First-principles data

Compound & Symmetry & Method & Computed E$_{g}$ [eV] \\
\hline
cubic perovskite CsCaF3 & Pm-3m & hybrid DFT (HSE06) & 9.3 \\